DFT results

Ge4S2SeTe in Pm, superlattice with 2/2 periodicity / HSE06@PBE / calculated electronic band gap 1.19 eV
AlAs2B4InP4 in P-4m2, superlattice with 1/1 periodicity / DFT-PBE / calculated electronic band gap 0.18 eV
MoSi2Ti in P-6m2 / DFT-PBE / calculated electronic band gap 0.00 eV
AlGa2InO6 in Cm, superlattice with 1/1 periodicity / HSE06@PBE / calculated electronic band gap 4.04 eV